otherwise H-covered Si(001)-2×1, band of the rock of NH2 bonded to Ge (one mode per cell) at the reacting site after the step NH3(g) → NH2* + H* (at the two atoms of one dimer (bare Ge and bare Ge)), 2.4 nm² cell by PBEsol (remark: not checked against measurements; the product may have lower forms) → IIR per cell (E ⊥ surface) 0.0 km/mol
amorphous SiO2 with 4.1 OH/nm², band of the Hf-N stretch of N bonded to two C and Hf (mixed with the skeletal bend at N bonded to two C and Hf; rock of CH3 bonded to N; the 3rd highest in wavenumber of 3 such; one mode per cell) at the reacting site after the step O-H* + Hf(NEtMe)4 → O-Hf(NEtMe)3* + HNEtMe, lateral cell size 1.5 nm² by r2SCAN+rVV10 (remark: not checked against measurements; one small patch, and a learned potential made the glass; the product may have lower forms) → IIR per cell (E ⊥ surface) 1.0 km/mol